DFT results

Compound & Symmetry & System & experiment & Functional & Result \\
\hline
trigonal Zn₂SeTe & P3m1 & neutral vacant Zn site (Va_Zn) (next to 3 Se and 1 Te), calculated in a cell of 36 atoms & - & PBE & average displacement of first-nearest-neighbor atoms away from the defect site -0.078 Å; displacement d_max of the most displaced host atom 0.246 Å \\
tetragonal Cu₂Co₂AsSb & P4mm & neutral Cu on the Sb site (Cu_Sb), supercell size: 24 atoms, reference: pure elements & - & PBE & energy of formation 0.88 eV \\
rhombohedral Al₂O₃ & R3m & (112̄0)-oriented surface, film thickness 7.6 Å & bulk Al2O3 (phase not stated): band gap 8.8 eV & PBEsol & calculated bandgap 3.21 eV \\
MgCd2Te3 & Imm2 & (010) surface, 6.9 Å film & - & HSE06@PBE & calculated E_g^dir 2.537 eV \\